Relaxed structures from a DFT study of N on O's site next to a vacancy of O in Y2O3 (Ia-3)

They can include metastable forms, forms that only their symmetry keeps from distorting, and reference structures, such as a clean host or a free molecule. Many lattices were held, and may come from another functional. Learned potentials proposed many of the starting structures, and made any amorphous part.

A supercell with the defect (1 N, 46 O and 32 Y atoms, net moment 1 μB), relaxed in r2SCAN:
79
Lattice="0 10.6089 0 0 0 -10.6089 -10.6089 0 0" pbc="T T T"
Y -2.645 2.306 -10.604
Y -7.95 3.022 -10.6
Y -0.002 5.306 -10.604
Y -2.661 7.606 -10.598
Y -5.288 10.603 -10.59
O -6.803 1.387 -9.567
O -3.811 3.93 -9.564
O -9.115 6.669 -9.556
O -1.51 9.221 -9.556
O -1.058 1.5 -9.222
O -9.566 3.817 -9.229
O -4.268 6.803 -9.227
O -6.339 9.136 -9.207
O -3.929 1.053 -9.102
O -6.679 4.272 -9.103
O -1.379 6.345 -9.108
O -9.238 9.563 -9.095
Y -5.309 2.651 -8.299
Y -10.603 7.962 -8.304
Y -8.311 5.297 -7.96
Y -3 5.304 -7.959
Y -7.625 10.607 -7.962
Y -2.314 10.604 -7.981
Y -0.005 2.662 -7.629
Y -5.302 7.966 -7.617
O -9.254 1.052 -6.792
O -1.38 4.263 -6.797
O -6.689 6.347 -6.791
O -3.935 9.563 -6.802
O -6.359 1.49 -6.679
O -4.265 3.808 -6.68
O -9.561 6.795 -6.683
O -1.047 9.124 -6.683
O -3.818 6.678 -6.353
O -1.51 1.383 -6.35
O -9.12 3.926 -6.336
O -6.826 9.225 -6.319
Y -7.915 7.553 -5.35
Y -5.304 0.001 -5.294
Y -0.084 0.066 -5.339
Y -7.962 2.291 -5.293
Y -2.662 3.005 -5.303
Y -5.299 5.292 -5.3
Y -0.011 5.313 -5.3
Y -2.649 8.288 -5.307
O -3.797 1.374 -4.261
O -6.815 3.934 -4.258
O -1.54 6.643 -4.263
O -9.562 1.409 -3.913
O -1.034 3.791 -3.932
O -6.338 6.8 -3.941
O -4.242 9.113 -3.929
O -6.664 1.057 -3.812
O -3.936 4.248 -3.814
O -9.229 6.424 -3.831
O -1.343 9.557 -3.831
Y -5.307 2.648 -2.988
Y -0.056 7.922 -2.901
Y -2.983 0.001 -2.648
Y -7.619 5.329 -2.65
Y -2.329 5.279 -2.645
Y -8.261 0.06 -2.514
Y -0.003 2.648 -2.302
Y -5.294 7.964 -2.307
O -1.382 1.059 -1.503
O -9.239 4.285 -1.507
O -3.936 6.341 -1.494
N -9.529 9.131 -1.458
O -6.614 9.591 -1.479
O -4.256 1.494 -1.376
O -6.352 3.819 -1.379
O -1.093 6.751 -1.372
O -6.784 6.682 -1.056
O -9.114 1.433 -1.013
O -1.49 3.915 -1.043
O -3.785 9.229 -1.044
Y -5.307 5.31 -0.001
Y -7.978 8.3 -0.032
Y -10.597 10.562 -0.04

A supercell with the defect (1 N, 46 O and 32 Y atoms, net moment 1 μB), relaxed in HSE06:
79
Lattice="0 10.6089 0 0 0 -10.6089 -10.6089 0 0" pbc="T T T"
Y -2.645 2.304 -10.604
Y -7.949 3.023 -10.6
Y -0.002 5.306 -10.604
Y -2.659 7.604 -10.598
Y -5.29 10.603 -10.59
O -6.799 1.387 -9.563
O -3.815 3.93 -9.562
O -9.121 6.67 -9.555
O -1.507 9.223 -9.554
O -1.062 1.502 -9.221
O -9.564 3.819 -9.229
O -4.263 6.801 -9.228
O -6.341 9.139 -9.206
O -3.928 1.054 -9.106
O -6.68 4.267 -9.107
O -1.38 6.347 -9.111
O -9.237 9.561 -9.096
Y -5.309 2.65 -8.301
Y -10.603 7.964 -8.305
Y -8.315 5.295 -7.963
Y -3.002 5.304 -7.959
Y -7.623 10.604 -7.96
Y -2.313 10.606 -7.982
Y -0.005 2.664 -7.627
Y -5.299 7.966 -7.617
O -9.254 1.055 -6.789
O -1.381 4.263 -6.794
O -6.685 6.343 -6.792
O -3.934 9.561 -6.799
O -6.361 1.486 -6.678
O -4.261 3.809 -6.68
O -9.557 6.789 -6.685
O -1.049 9.13 -6.684
O -1.509 1.386 -6.352
O -3.821 6.678 -6.356
O -9.125 3.926 -6.339
O -6.823 9.219 -6.321
Y -7.907 7.539 -5.356
Y -5.306 -0.001 -5.292
Y -0.09 0.072 -5.342
Y -7.962 2.287 -5.293
Y -2.662 3.008 -5.302
Y -5.296 5.29 -5.3
Y -0.012 5.315 -5.3
Y -2.65 8.292 -5.306
O -3.801 1.374 -4.26
O -6.811 3.933 -4.256
O -1.538 6.646 -4.26
O -9.562 1.404 -3.915
O -1.037 3.795 -3.931
O -6.338 6.794 -3.94
O -4.242 9.115 -3.928
O -6.665 1.059 -3.813
O -3.934 4.247 -3.815
O -9.227 6.425 -3.835
O -1.345 9.556 -3.835
Y -5.307 2.648 -2.991
Y -0.055 7.923 -2.9
Y -2.986 0.002 -2.647
Y -7.615 5.328 -2.649
Y -2.325 5.281 -2.645
Y -8.265 0.061 -2.509
Y -0.005 2.648 -2.299
Y -5.295 7.964 -2.303
O -1.384 1.061 -1.5
O -9.236 4.282 -1.504
O -3.933 6.344 -1.49
N -9.531 9.134 -1.458
O -6.618 9.588 -1.474
O -4.255 1.49 -1.377
O -6.353 3.821 -1.379
O -1.09 6.75 -1.372
O -6.78 6.682 -1.056
O -9.115 1.435 -1.018
O -1.486 3.915 -1.045
O -3.787 9.229 -1.046
Y -5.307 5.31 -0.001
Y -7.983 8.303 -0.034
Y -10.596 10.561 -0.041

A supercell with the defect (1 N, 46 O and 32 Y atoms, net moment 1 μB), relaxed in PBEsol:
79
Lattice="0 10.6089 0 0 0 -10.6089 -10.6089 0 0" pbc="T T T"
Y -2.646 2.301 -10.604
Y -7.95 3.026 -10.6
Y -0.002 5.306 -10.604
Y -2.662 7.601 -10.598
Y -5.289 10.602 -10.589
O -6.797 1.387 -9.563
O -3.821 3.927 -9.562
O -9.126 6.671 -9.555
O -1.505 9.22 -9.552
O -1.065 1.497 -9.219
O -9.565 3.822 -9.228
O -4.265 6.794 -9.227
O -6.341 9.141 -9.205
O -3.928 1.055 -9.11
O -6.683 4.266 -9.112
O -1.382 6.347 -9.115
O -9.236 9.558 -9.102
Y -5.311 2.649 -8.305
Y -10.603 7.963 -8.307
Y -8.319 5.294 -7.963
Y -3.006 5.302 -7.96
Y -7.62 10.602 -7.96
Y -2.311 10.605 -7.982
Y -0.006 2.665 -7.624
Y -5.298 7.966 -7.613
O -9.254 1.056 -6.787
O -1.382 4.262 -6.79
O -6.687 6.341 -6.789
O -3.932 9.56 -6.796
O -6.363 1.48 -6.68
O -4.261 3.811 -6.683
O -9.556 6.784 -6.688
O -1.05 9.135 -6.685
O -1.505 1.388 -6.352
O -3.822 6.678 -6.357
O -9.128 3.924 -6.339
O -6.814 9.214 -6.324
Y -7.903 7.536 -5.36
Y -0.093 0.077 -5.341
Y -7.962 2.283 -5.293
Y -2.663 3.012 -5.302
Y -5.295 5.288 -5.3
Y -0.01 5.315 -5.3
Y -2.648 8.294 -5.306
Y -5.306 10.606 -5.292
O -3.805 1.375 -4.26
O -6.807 3.931 -4.257
O -1.533 6.646 -4.26
O -9.56 1.405 -3.911
O -1.038 3.799 -3.929
O -6.335 6.788 -3.941
O -4.238 9.118 -3.927
O -6.665 1.062 -3.816
O -3.932 4.245 -3.82
O -9.226 6.432 -3.836
O -1.343 9.554 -3.835
Y -5.306 2.647 -2.994
Y -0.057 7.922 -2.901
Y -7.613 5.327 -2.651
Y -2.989 0.002 -2.647
Y -2.324 5.281 -2.646
Y -8.262 0.07 -2.502
Y -0.006 2.649 -2.296
Y -5.296 7.964 -2.302
O -1.385 1.062 -1.496
O -9.236 4.282 -1.5
O -3.933 6.344 -1.487
N -9.527 9.14 -1.457
O -6.619 9.587 -1.47
O -4.254 1.485 -1.379
O -6.356 3.824 -1.382
O -1.095 6.751 -1.373
O -6.778 6.684 -1.06
O -9.124 1.435 -1.011
O -1.484 3.915 -1.045
O -3.792 9.227 -1.047
Y -5.308 5.309 -0.002
Y -7.981 8.304 -0.033
Y -10.598 10.56 -0.04

A supercell with the defect (1 N, 46 O and 32 Y atoms, net moment 1 μB), relaxed in RPBE:
79
Lattice="0 10.6089 0 0 0 -10.6089 -10.6089 0 0" pbc="T T T"
Y -2.643 2.306 -10.604
Y -7.949 3.019 -10.601
Y -0.001 5.305 -10.604
Y -2.662 7.606 -10.596
Y -5.288 10.602 -10.591
O -6.807 1.385 -9.572
O -3.804 3.933 -9.569
O -9.11 6.667 -9.56
O -1.515 9.224 -9.56
O -1.052 1.506 -9.224
O -9.569 3.81 -9.231
O -4.275 6.809 -9.228
O -6.336 9.13 -9.209
O -3.93 1.048 -9.097
O -6.677 4.276 -9.095
O -1.377 6.34 -9.101
O -9.24 9.568 -9.091
Y -5.308 2.651 -8.299
Y -10.602 7.962 -8.305
Y -7.625 -0.001 -7.963
Y -8.312 5.298 -7.958
Y -3.001 5.304 -7.958
Y -2.312 10.604 -7.981
Y -0.004 2.661 -7.628
Y -5.305 7.966 -7.616
O -9.253 1.046 -6.799
O -1.377 4.267 -6.803
O -6.693 6.35 -6.791
O -3.938 9.567 -6.81
O -6.353 1.499 -6.677
O -4.27 3.801 -6.676
O -9.566 6.805 -6.677
O -1.04 9.115 -6.68
O -1.512 1.376 -6.34
O -9.115 3.93 -6.33
O -3.815 6.676 -6.349
O -6.841 9.237 -6.306
Y -5.304 0.002 -5.293
Y -0.076 0.059 -5.34
Y -7.961 2.289 -5.293
Y -2.661 3.005 -5.302
Y -5.302 5.293 -5.299
Y -0.011 5.316 -5.299
Y -7.922 7.565 -5.344
Y -2.648 8.287 -5.307
O -3.792 1.372 -4.266
O -6.823 3.937 -4.261
O -1.547 6.64 -4.268
O -9.565 1.41 -3.919
O -1.027 3.786 -3.935
O -6.336 6.811 -3.943
O -4.243 9.106 -3.933
O -6.663 1.05 -3.808
O -3.938 4.253 -3.807
O -9.23 6.429 -3.822
O -1.336 9.562 -3.824
Y -5.308 2.647 -2.988
Y -0.051 7.929 -2.9
Y -2.981 0.002 -2.649
Y -7.62 5.331 -2.65
Y -2.327 5.28 -2.645
Y -8.267 0.048 -2.523
Y -0.001 2.646 -2.305
Y -5.293 7.964 -2.308
O -1.379 1.054 -1.51
O -9.241 4.288 -1.515
O -3.937 6.337 -1.499
N -9.527 9.126 -1.456
O -6.611 9.593 -1.49
O -4.259 1.499 -1.374
O -6.348 3.812 -1.376
O -1.087 6.763 -1.368
O -6.789 6.679 -1.051
O -9.106 1.426 -1.015
O -1.492 3.918 -1.039
O -3.777 9.232 -1.041
Y -5.308 5.309 -0.001
Y -7.979 8.3 -0.035
Y -10.594 10.556 -0.046
